Formula  Symmetry  System  Functional  Remark  Energy relative to the Cm ordering [meV per atom]
hafnium tantalum carbide (HfTaC2)  C2/m, #12  P4/mmm-ordered  rSCAN  doubtful: it includes the strain energy of another functional's geometry  14.73